Simulation summary

compound  system  theory  remark  principal ⁸⁷Sr hyperfine value (smallest in size) [MHz]  principal ⁸⁷Sr hyperfine value (middle in size) [MHz]  principal ⁸⁷Sr hyperfine value (largest in size) [MHz]
AlN  Sr replacing Al (SrAl), charge +1, spin 1, about Cs symmetry, nucleus: Sr with 5 N at 2.28 to 2.90 Å, part of the defect, 2.3 Å from the atom with the most spin  HSE06  the isotropic part lacks core polarization  -14.3  -26.4  -38.9